Simulation summary

formula; space group; functional; mean atomic volume [A^3/atom]
ScPtC₂; P4/nmm, No. 129; PET-OMat-S (machine-learned potential); 12.5